Compound, Symmetry, Case, Method, Computed band gap [eV]
tetragonal CaNi4Sn6 (100), I-42m, 10.1 Å film, DFT-LDA, 0.00
monoclinic Ag4Au3 (001), C2/m, 12.5 Å film, HISS, 0.00